Computed values

K2Li4LaAcAs4 [C2/m]; DFT-PBEsol; volume per atom: 24.6 A^3/atom